- (101) face of alpha-cristobalite (SiO₂) bearing 4.9 fluorine atoms per square nanometer, C atom (bonded to H and 2 C; one of 3 alike) of intact adsorbed pyridine, surface coverage 0.61 nm⁻²: PBEsol ΔSCF on r2SCAN+rVV10 geometries (remark: its lab check passed, but had no case like this) core-level C 1s binding energy (from the vacuum level of the adsorbate-free surface, calibrated to one measured line) 291.74 eV